We ran r²SCAN+rVV10 on rock-salt LaTe (space group Fm-3m) and found that its net magnetization is 0.00 Bohr magnetons per atom.

When BNH (space group C2/m) is calculated with r²SCAN+rVV10, the net magnetization is 0.00 Bohr magnetons per atom.

When BeBON (space group R3m) is calculated with r2SCAN, the net magnetization is 0.00 Bohr magnetons per atom.

We ran r2SCAN on B19 AuCd and found that its net magnetization is 0.00 Bohr magnetons per atom.